DFT results

1. cyclo[CCCH₂CH₂CCCH₂CH₂]_ad + O_ad → cyclo[CCCH₂CH₂CCCH₂CH]_ad + OH_ad on the (211) surface of Ir: harmonic transition-state theory on rev-vdW-DF2 (remark: this method missed its lab check on barriers) log10 of the forward rate coefficient in s⁻¹ per surface site at 200 °C, for unit coverages of the reactants -2.3, log10 of the forward rate coefficient in s⁻¹ per surface site at 300 °C, for unit coverages of the reactants 0.4, log10 of the forward rate coefficient in s⁻¹ per surface site at 400 °C, for unit coverages of the reactants 2.3, log₁₀(k_−1/s⁻¹), reverse step, per site with θ = 1 for each reacting adsorbate, T = 300 °C -1.5
2. reaction Al(CH3CH(CH2)CH3)3Cl* + Ti(N(CH3)2)2Cl* → Ti(CH3CH(CH2)CH3)(N(CH3)2)2Cl* + Al(CH3CH(CH2)CH3)2Cl* on Al-terminated γ-TiAl(110): harmonic transition-state theory on r2SCAN+rVV10//rev-vdW-DF2 (remark: the same calculation in rev-vdW-DF2 missed its lab check on barriers; the energy of spin polarization is rev-vdW-DF2's; a lower minimum lies just before the saddle; the slab's lower magnetic state isn't used) log10 of the forward rate coefficient in s⁻¹ per surface site at 200 °C, for unit coverages of the reactants -6.3, log10 of the forward rate coefficient in s⁻¹ per surface site at 300 °C, for unit coverages of the reactants -3.2, log10 of the forward rate coefficient in s⁻¹ per surface site at 400 °C, for unit coverages of the reactants -0.9
3. ring-opening reaction of cyclo[C(CHC)CCCHCHCH]* to adsorbed CCHCHCHC(C)CHC over Ru(101̄1): harmonic transition-state theory on rev-vdW-DF2 (remark: this method missed its lab check on barriers; the barrier may be far too high, as the path may not begin at the reactant's lowest pose) log₁₀ of the forward rate constant kf (s⁻¹) at 200 °C 0.9, log₁₀ of the forward rate constant kf (s⁻¹) at 300 °C 3.1, log₁₀ of the forward rate constant kf (s⁻¹) at 400 °C 4.7, log10(k_−1/s⁻¹), reverse step, T = 300 °C -0.9
4. Al–CH₃ bond cleavage in adsorbed Al(CH₃) to give adsorbed fragments on Ni(111): harmonic transition-state theory on rev-vdW-DF2 (remark: this method missed its lab check on barriers) log₁₀ of the forward rate constant kf (s⁻¹) at 200 °C -1.0, log₁₀ of the forward rate constant kf (s⁻¹) at 300 °C 1.2, log₁₀ of the forward rate constant kf (s⁻¹) at 400 °C 2.8, log₁₀(k_−1/s⁻¹), reverse step, per site with θ = 1 for each reacting adsorbate, T = 300 °C 7.3
5. *SiH₃Br → *SiH₂Br + *H over Mo(110): harmonic transition-state theory on r2SCAN+rVV10//rev-vdW-DF2 (remark: the same calculation in rev-vdW-DF2 missed its lab check on barriers; it probably has a faster way to split; no saddle was found on the path) log₁₀ of the forward rate constant kf (s⁻¹) at 200 °C 13.0, log₁₀ of the forward rate constant kf (s⁻¹) at 300 °C 13.1, log₁₀ of the forward rate constant kf (s⁻¹) at 400 °C 13.1, log₁₀(k_−1/s⁻¹), reverse step, per site with θ = 1 for each reacting adsorbate, T = 300 °C 9.4, log10 γ at 300 °C, γ = reaction probability per gas-surface collision 0.0
6. Rh(C₂H₅)Cl₂* dissociation into RhCl₂* and C₂H₅* on Rh(111): harmonic transition-state theory on RPBE//rev-vdW-DF2 log₁₀ of the forward rate constant kf (s⁻¹) at 200 °C 4.7, log₁₀ of the forward rate constant kf (s⁻¹) at 300 °C 6.0, log₁₀ of the forward rate constant kf (s⁻¹) at 400 °C 6.9, log₁₀(k_−1/s⁻¹), reverse step, per site with θ = 1 for each reacting adsorbate, T = 300 °C 5.4
7. reaction SiF* + H* → HF* + Si* on Si/Ti-terminated C54-TiSi2(131) (axes a < b < c): harmonic transition-state theory on rev-vdW-DF2 (remark: this method missed its lab check on barriers; only an estimate, as no saddle converged) log10 of the forward rate coefficient in s⁻¹ per surface site at 200 °C, for unit coverages of the reactants 5.6, log10 of the forward rate coefficient in s⁻¹ per surface site at 300 °C, for unit coverages of the reactants 6.8, log10 of the forward rate coefficient in s⁻¹ per surface site at 400 °C, for unit coverages of the reactants 7.7, log₁₀(k_−1/s⁻¹), reverse step, per site with θ = 1 for each reacting adsorbate, T = 300 °C 11.5
8. CH₃N(C)CHC* dissociation into CH₃NC* and CHC* on Co(0001): harmonic transition-state theory on rev-vdW-DF2 (remark: this method missed its lab check on barriers) log₁₀ of the forward rate constant kf (s⁻¹) at 200 °C 1.4, log₁₀ of the forward rate constant kf (s⁻¹) at 300 °C 3.5, log₁₀ of the forward rate constant kf (s⁻¹) at 400 °C 4.9, log₁₀(k_−1/s⁻¹), reverse step, per site with θ = 1 for each reacting adsorbate, T = 300 °C 1.5
9. reaction cyclo[CCHCHCHCHCHCHCH]* → CHCHCHCHCCHCHCH* on Al-terminated θ-CuAl2(001): harmonic transition-state theory on r2SCAN+rVV10//rev-vdW-DF2 (remark: the same calculation in rev-vdW-DF2 missed its lab check on barriers; the surface itself rearranges) log₁₀ of the forward rate constant kf (s⁻¹) at 200 °C 0.8, log₁₀ of the forward rate constant kf (s⁻¹) at 300 °C 2.8, log₁₀ of the forward rate constant kf (s⁻¹) at 400 °C 4.3, log10(k_−1/s⁻¹), reverse step, T = 300 °C -3.2
10. *Si₃H₈ → *SiH₃SiHSiH₃ + *H on the Co/Si-terminated CoSi(100) facet: harmonic transition-state theory on optB88-vdW//rev-vdW-DF2 (remark: the same calculation in rev-vdW-DF2 missed its lab check on barriers; an adsorbate has partly split; it probably has a faster way to split; no saddle was found on the path) log₁₀ of the forward rate constant kf (s⁻¹) at 200 °C 10.7, log₁₀ of the forward rate constant kf (s⁻¹) at 300 °C 11.3, log₁₀ of the forward rate constant kf (s⁻¹) at 400 °C 11.8
11. reaction Mo(N(CH3)2)* + H* → Mo* + HN(CH3)2* on Si-terminated hexagonal MoSi2(10-11): harmonic transition-state theory on r2SCAN+rVV10//rev-vdW-DF2 (remark: the same calculation in rev-vdW-DF2 missed its lab check on barriers; the saddle is only one stage's, and another may be higher; DFT didn't follow the whole path) log10 of the forward rate coefficient in s⁻¹ per surface site at 200 °C, for unit coverages of the reactants -8.4, log10 of the forward rate coefficient in s⁻¹ per surface site at 300 °C, for unit coverages of the reactants -4.7, log10 of the forward rate coefficient in s⁻¹ per surface site at 400 °C, for unit coverages of the reactants -2.1, log₁₀(k_−1/s⁻¹), reverse step, per site with θ = 1 for each reacting adsorbate, T = 300 °C 5.9
12. decomposition of H₂* to 2 H* on Si-terminated Mo₃Si(110): harmonic transition-state theory on RPBE//rev-vdW-DF2 log₁₀ of the forward rate constant kf (s⁻¹) at 200 °C 9.7, log₁₀ of the forward rate constant kf (s⁻¹) at 300 °C 10.2, log₁₀ of the forward rate constant kf (s⁻¹) at 400 °C 10.6, log₁₀(k_−1/s⁻¹), reverse step, per site with θ = 1 for each reacting adsorbate, T = 300 °C 13.1, log10 γ at 300 °C, γ = reaction probability per gas-surface collision -3.9
13. SiBr₂(ads) → SiBr(ads) + Br(ads) on Si-terminated tetragonal WSi₂(112): harmonic transition-state theory on optB88-vdW//rev-vdW-DF2 (remark: the same calculation in rev-vdW-DF2 missed its lab check on barriers) log₁₀ of the forward rate constant kf (s⁻¹) at 200 °C 10.4, log₁₀ of the forward rate constant kf (s⁻¹) at 300 °C 10.7, log₁₀ of the forward rate constant kf (s⁻¹) at 400 °C 11.0, log₁₀(k_−1/s⁻¹), reverse step, per site with θ = 1 for each reacting adsorbate, T = 300 °C 8.1, log10 γ at 300 °C, γ = reaction probability per gas-surface collision 0.0
14. *SiH₃I → *SiH₂I + *H on the Ni/Si-terminated NiSi(111) facet: harmonic transition-state theory on optB88-vdW//rev-vdW-DF2 (remark: the same calculation in rev-vdW-DF2 missed its lab check on barriers; DFT didn't follow the whole path) log₁₀ of the forward rate constant kf (s⁻¹) at 200 °C 8.5, log₁₀ of the forward rate constant kf (s⁻¹) at 300 °C 9.0, log₁₀ of the forward rate constant kf (s⁻¹) at 400 °C 9.4, log₁₀(k_−1/s⁻¹), reverse step, per site with θ = 1 for each reacting adsorbate, T = 300 °C -1.1, log10 γ at 300 °C, γ = reaction probability per gas-surface collision -1.8
15. dissociation of adsorbed SiH₂I into adsorbed SiHI and an adsorbed H atom on Ni-terminated δ-Ni₂Si(100) (axes b < a < c): harmonic transition-state theory on optB88-vdW//rev-vdW-DF2 (remark: the same calculation in rev-vdW-DF2 missed its lab check on barriers; a pose with a barely broken bond is lower) log₁₀ of the forward rate constant kf (s⁻¹) at 200 °C 9.4, log₁₀ of the forward rate constant kf (s⁻¹) at 300 °C 10.1, log₁₀ of the forward rate constant kf (s⁻¹) at 400 °C 10.6
16. AlH₃Br(ads) → AlH₃(ads) + Br(ads) on Al-terminated Al₃Ti(110): harmonic transition-state theory on optB88-vdW//rev-vdW-DF2 (remark: the same calculation in rev-vdW-DF2 missed its lab check on barriers) log₁₀ of the forward rate constant kf (s⁻¹) at 200 °C 9.8, log₁₀ of the forward rate constant kf (s⁻¹) at 300 °C 10.4, log₁₀ of the forward rate constant kf (s⁻¹) at 400 °C 10.8, log₁₀(k_−1/s⁻¹), reverse step, per site with θ = 1 for each reacting adsorbate, T = 300 °C 10.6